Calculated properties

Measurements on unstrained CrTe (P63/mmc) find a saturation moment per atom of 1.25 μB (0 K). optB88-vdW gives NiAs-type chromium(II) telluride (+2% [11-20] uniaxial strain) a magnetic moment of 2.0 μB per atom.
r²SCAN gives NiPtFe (P3m1, trigonal) (biaxially strained by +2% in the (0001) plane) a magnetic moment of 1.3 μB per atom.